formula  symmetry  theory  resistivity times mean free path along worst axis [×10⁻¹⁶ Ω m²]
LaPt2GaAl  P4/nmm  r2SCAN meta-GGA  41.9